Calculated properties

At the HSE03 level, neutral Ir_i in IrAl5 (space group I4/mcm, #140) (48-atom simulation cell) shows an average DOS within approximately ±0.4 eV of the Fermi level of 0.233 states/eV per atom.